Simulation summary

compound; space group; method; remark; result
Fe1 K2 O4 Tl1; I-4, No. 82; LAK; not the ground state; largest spin moment on one atom 3.987 μB
Li4Y3LuPt4Ge4; P-43m; vdW-DF2; doubtful: it includes the strain energy of another functional's geometry; energy of mixing from LiLuPtGe and LiYPtGe in the F-43m structure 0.010 meV/atom